Within r2SCAN, silver magnesium fluoride (Ag₅Mg₃F₁₂) (space group P6̄2m) is found to have a d_NN(Mg–F) of 1.98 Å and a d_NN(Ag–F) of 2.43 Å. Within HSE06, BaTeSe3 (space group P21/c) is found to have a calculated band gap with SOC of 0.00 eV. Within r2SCAN+U, MnO(SO₄) (space group P1̄) is found to have a CBM effective mass of 1.00 m₀. C₄H₁₂N₆O₃ (space group P1̄) was studied in HSE06, where its calculated minimum direct energy gap equals 4.92 eV and its calculated band gap with SOC equals 4.84 eV. calcium iron niobium oxide (Ca₂FeNb₂O₈) (space group C2/c) was studied in r2SCAN+U, where its E_above_hull equals 89 meV atom⁻¹ and its D_calc equals 4.63 g/cm^3. FeOF₃ (space group P1̄) was studied in r2SCAN+U+rVV10, where its ΔH_f equals -2.0 eV/atom. Within r2SCAN, CaSc₂Ag₃ intermetallic (space group P4/mmm) is found to have a shear modulus G of 28.1 GPa, a Young's modulus of 73.9 GPa, a Poisson's ratio of 0.32, a D_calc of 5.85 g/cm^3, an inverse volume compressibility of 67.3 GPa and a universal anisotropy index A^U of 0.13. Within r2SCAN+rVV10, potassium calcium bromide (K₂Ca₃Br₈) (space group C2/m) is found to have a b-axis hole effective mass of 3.8 m₀, a c-axis hole effective mass of 12 m₀ and an effective mass of holes normal to the (100) plane of 28 m₀. Nd3AgSiS7 (space group P63) was studied in r2SCAN, where its basal-plane hole effective mass equals 1.1 m₀ and its c-axis hole effective mass equals 4.3 m₀. Within r2SCAN+rVV10, InSn₂Bi intermetallic (space group P4/mmm) is found to have a C_abs/V of a small sphere in water (400–700 nm) of 6.3 μm²/μm³ and a C_abs/V of a small sphere in water (700–1350 nm) of 1.5 μm²/μm³. Within r2SCAN+rVV10, C₂₀H₁₆CoN₆O₁₀ (space group P1̄) is found to have a ΔH_f of -0.4 eV/atom. Within r2SCAN+rVV10, PrNdGeI₂ (space group P3m1) is found to have an electron effective mass in the ab plane of 0.21 m₀ and a m_e* along c of 1.2 m₀. Cu₃Al intermetallic (space group P4/mmm) was studied in r2SCAN, where its average volume per atom equals 12 A^3/atom. Rb2Ce2MgSe6 (space group C2/m) was studied in HSE06, where its calculated minimum direct energy gap equals 2.05 eV, its calculated band gap with SOC equals 1.82 eV and its calculated minimum vertical band gap in the presence of SOC equals 1.84 eV. Within r2SCAN, Ca₃Ag₂Sn intermetallic (space group P3̄m1) is found to have a DOS at E_F of 0.30 per eV per atom. Within r2SCAN, thallium strontium gallium fluoride (TlSrGaF₆) (space group P312) is found to have an electron effective mass in the ab plane of 0.84 m₀ and a m_e* along c of 0.73 m₀. Within r2SCAN, La₂RhGa₃ intermetallic (space group Cm) is found to have a ρλ figure of merit along the worst transport axis of 36.6 ×10⁻¹⁶ Ω m². Within r2SCAN+rVV10, CsCeGeTe₃ (space group Cmcm) is found to have a d_NN(Ge–Te) of 2.84 Å, a d_NN(Ce–Te) of 3.20 Å and a d_NN(Cs–Te) of 3.85 Å. Within r2SCAN, cubic elpasolite Cs₂NaEuF₆ is found to have an abs(C_Q) for Na of 0.098 MHz, a Na NQR frequency ν_NQR (highest line) of 0.049 MHz, an electric field gradient V_zz at F of 1.25 ×10²¹ V/m² and an asymmetry parameter η of the F EFG tensor of 0.12. potassium iron vanadium oxide (K₃FeV₂O₈) (space group P3̄m1) was studied in r2SCAN+U shifted to the HSE06 gap, where its refractive index n (λ → ∞) equals 1.95, its ε_∞ equals 3.82, its 589 nm refractive index equals 2.03, its optical anisotropy Δn in the long-wavelength limit equals 0.051, its Δn at 589 nm equals 0.048 and its reciprocal dispersive power equals 17. copper chromium ruthenium oxide (CuCrRuO₆) (space group P3̄1c) was studied in r2SCAN, where its calculated band gap E_g equals 0.0 eV. Within HSE06, barium lanthanum uranium oxide (Ba₂LaUO₆) (space group I4/m) is found to have a calculated band gap E_g of 3.9 eV. Within r2SCAN, MnPtCuGa (space group F-43m) is found to have an interband imaginary permittivity ε″ at 0.5 eV of 59, an interband imaginary permittivity ε″ at 0.75 eV of 16, an interband imaginary permittivity ε″ at 1 eV of 5.1, an interband imaginary permittivity ε″ at 1.25 eV of 5.0, an interband imaginary permittivity ε″ at 1.5 eV of 12 and an interband imaginary permittivity ε″ at 2 eV of 9.6. Within r2SCAN, YPd₄Sn₁₂ intermetallic (space group Im3̄) is found to have a per-atom electron population of the occupied Y(4d) states of 2.0, a barycentre of the filled part of the Y 4d band referenced to the Fermi energy of -2.08 eV, a per-atom electron population of the occupied Pd(4d) states of 9.3, a barycentre of the filled part of the Pd 4d band referenced to the Fermi energy of -3.77 eV, a per-atom electron population of the occupied Sn(5s) states of 1.5 and a barycentre of the filled part of the Sn 5s band referenced to the Fermi energy of -7.09 eV.